First-principles data

According to r2SCAN, 4H-ZnS (P63mc) (remark: signs depend on the cell's orientation) has a piezoelectric coefficient e15 of -0.09 C m⁻², a piezoelectric coefficient e31 of -0.11 C m⁻² and a piezoelectric coefficient e33 of 0.16 C m⁻².

At the r2SCAN+rVV10 and r2SCAN level, Mg2HgTe3 (Cc) (remark: signs depend on the cell's orientation) shows a piezoelectric coefficient e11 of 0.11 C m⁻², a piezoelectric coefficient e12 of -0.09 C m⁻², a piezoelectric coefficient e13 of -0.01 C m⁻², a piezoelectric coefficient e15 of 0.08 C m⁻², a piezoelectric coefficient e24 of 0.09 C m⁻² and a piezoelectric coefficient e26 of -0.10 C m⁻².

According to r2SCAN+U and HSE06, CsMnP4O12 (P21) (remark: signs depend on the cell's orientation) has a piezoelectric coefficient e14 of -0.13 C m⁻², a piezoelectric coefficient e16 of -0.06 C m⁻², a piezoelectric coefficient e21 of -0.03 C m⁻², a piezoelectric coefficient e22 of -0.18 C m⁻², a piezoelectric coefficient e23 of -0.08 C m⁻² and a piezoelectric coefficient e25 of -0.03 C m⁻².

At the r2SCAN+U and HSE06 level, CaMn4O6 (P21) (remark: signs depend on the cell's orientation) shows a piezoelectric coefficient e14 of -0.10 C m⁻², a piezoelectric coefficient e16 of 0.08 C m⁻², a piezoelectric coefficient e21 of -0.04 C m⁻², a piezoelectric coefficient e22 of -0.44 C m⁻², a piezoelectric coefficient e23 of -0.19 C m⁻² and a piezoelectric coefficient e25 of -0.15 C m⁻².

According to r2SCAN+rVV10 and r2SCAN, AgInGa4Te8 (C2) (remark: signs depend on the cell's orientation) has a piezoelectric coefficient e34 of -0.05 C m⁻² and a piezoelectric coefficient e36 of 0.01 C m⁻².

At the r2SCAN+rVV10 and r2SCAN level, AsSeS (P21) (remark: signs depend on the cell's orientation) shows a piezoelectric coefficient e34 of 0.03 C m⁻² and a piezoelectric coefficient e36 of -0.06 C m⁻².

According to r2SCAN, Y2Ag2SeS3 (Cm) (remark: signs depend on the cell's orientation) has a piezoelectric coefficient e11 of 0.13 C m⁻², a piezoelectric coefficient e12 of -0.05 C m⁻², a piezoelectric coefficient e13 of -0.03 C m⁻², a piezoelectric coefficient e15 of -0.05 C m⁻², a piezoelectric coefficient e24 of 0.14 C m⁻² and a piezoelectric coefficient e26 of -0.09 C m⁻².

At the r2SCAN+rVV10 and r2SCAN level, CdBeTe2 (P-4m2) (remark: signs depend on the cell's orientation) shows a piezoelectric coefficient e15 of -0.01 C m⁻² and a piezoelectric coefficient e31 of 0.01 C m⁻².

According to r2SCAN, half-Heusler TiRhSb (F-43m) (remark: signs depend on the cell's orientation) has a piezoelectric coefficient e14 of -0.91 C m⁻².

According to r2SCAN+U and HSE06, MgW4O12 (P1) (remark: signs depend on the cell's orientation) has a piezoelectric coefficient e21 of -1.29 C m⁻², a piezoelectric coefficient e22 of -1.87 C m⁻², a piezoelectric coefficient e23 of 1.93 C m⁻², a piezoelectric coefficient e24 of 0.05 C m⁻², a piezoelectric coefficient e25 of -0.07 C m⁻² and a piezoelectric coefficient e26 of 0.80 C m⁻².

According to r2SCAN, SrMg2Ga2N4 (Cm) (remark: signs depend on the cell's orientation) has a piezoelectric coefficient e31 of -0.24 C m⁻², a piezoelectric coefficient e32 of -0.30 C m⁻², a piezoelectric coefficient e33 of 0.62 C m⁻² and a piezoelectric coefficient e35 of -0.22 C m⁻².

At the r2SCAN level, CdAl4As4Se (R3m) (remark: signs depend on the cell's orientation) shows a piezoelectric coefficient e15 of 0.00 C m⁻², a piezoelectric coefficient e22 of 0.01 C m⁻², a piezoelectric coefficient e31 of 0.01 C m⁻² and a piezoelectric coefficient e33 of 0.06 C m⁻².

According to r2SCAN+rVV10 and r2SCAN, WMo3S8 (P-6m2) (remark: signs depend on the cell's orientation) has a piezoelectric coefficient e22 of 0.04 C m⁻².

At the r2SCAN and HSE06 level, TlV5S8 (Cm) (remark: signs depend on the cell's orientation) shows a piezoelectric coefficient e11 of 0.16 C m⁻², a piezoelectric coefficient e12 of 0.12 C m⁻², a piezoelectric coefficient e13 of -0.12 C m⁻², a piezoelectric coefficient e15 of -0.03 C m⁻², a piezoelectric coefficient e24 of -0.17 C m⁻² and a piezoelectric coefficient e26 of 0.19 C m⁻².

At the r2SCAN+rVV10 and r2SCAN level, CaSb2S4 (C2) (remark: signs depend on the cell's orientation) shows a piezoelectric coefficient e14 of -0.05 C m⁻², a piezoelectric coefficient e16 of 0.18 C m⁻², a piezoelectric coefficient e21 of -0.34 C m⁻², a piezoelectric coefficient e22 of 0.10 C m⁻², a piezoelectric coefficient e23 of -0.05 C m⁻² and a piezoelectric coefficient e25 of 0.00 C m⁻².

At the r2SCAN level, VRuAs (F-43m) (remark: signs depend on the cell's orientation) shows a piezoelectric coefficient e14 of -1.58 C m⁻².

At the PBEsol+U level, SnV3O8 (P1) (remark: signs depend on the cell's orientation) shows a piezoelectric coefficient e11 of 0.71 C m⁻², a piezoelectric coefficient e12 of 1.10 C m⁻², a piezoelectric coefficient e13 of 1.09 C m⁻², a piezoelectric coefficient e14 of -0.11 C m⁻², a piezoelectric coefficient e15 of -0.87 C m⁻² and a piezoelectric coefficient e16 of 0.23 C m⁻².

According to r2SCAN, Sr4O(SeO3)Se2 (Pm) (remark: signs depend on the cell's orientation) has a piezoelectric coefficient e31 of -0.32 C m⁻², a piezoelectric coefficient e32 of -0.85 C m⁻², a piezoelectric coefficient e33 of 0.45 C m⁻² and a piezoelectric coefficient e35 of -0.03 C m⁻².

According to r2SCAN+rVV10 and r2SCAN, BaGeAs2 (I-42d) (remark: signs depend on the cell's orientation) has a piezoelectric coefficient e14 of 0.18 C m⁻² and a piezoelectric coefficient e36 of 0.77 C m⁻².

According to r2SCAN, Na2PdS2 (Cmc21) (remark: signs depend on the cell's orientation) has a piezoelectric coefficient e15 of -0.12 C m⁻², a piezoelectric coefficient e24 of -0.09 C m⁻², a piezoelectric coefficient e31 of 0.04 C m⁻², a piezoelectric coefficient e32 of 0.06 C m⁻² and a piezoelectric coefficient e33 of -0.06 C m⁻².

At the r2SCAN+U and HSE06 level, TiVO4 (Pmn21) (remark: signs depend on the cell's orientation) shows a piezoelectric coefficient e15 of -0.68 C m⁻², a piezoelectric coefficient e24 of -0.02 C m⁻², a piezoelectric coefficient e31 of -0.74 C m⁻², a piezoelectric coefficient e32 of -0.51 C m⁻² and a piezoelectric coefficient e33 of -0.06 C m⁻².

According to r2SCAN, catamarcaite (Cu6GeWS8) (remark: signs depend on the cell's orientation) has a piezoelectric coefficient e15 of 0.00 C m⁻², a piezoelectric coefficient e31 of -0.02 C m⁻² and a piezoelectric coefficient e33 of 0.00 C m⁻².

According to r2SCAN, CsLiSO3·2H2O (Cm) (remark: signs depend on the cell's orientation) has a piezoelectric coefficient e11 of -0.26 C m⁻², a piezoelectric coefficient e12 of -0.02 C m⁻², a piezoelectric coefficient e13 of -0.10 C m⁻², a piezoelectric coefficient e15 of 0.03 C m⁻², a piezoelectric coefficient e24 of -0.08 C m⁻² and a piezoelectric coefficient e26 of 0.15 C m⁻².

According to r2SCAN+rVV10 and r2SCAN, MgCdSe2 (Cm) (remark: signs depend on the cell's orientation) has a piezoelectric coefficient e31 of -0.23 C m⁻², a piezoelectric coefficient e32 of 0.10 C m⁻², a piezoelectric coefficient e33 of 0.14 C m⁻² and a piezoelectric coefficient e35 of -0.02 C m⁻².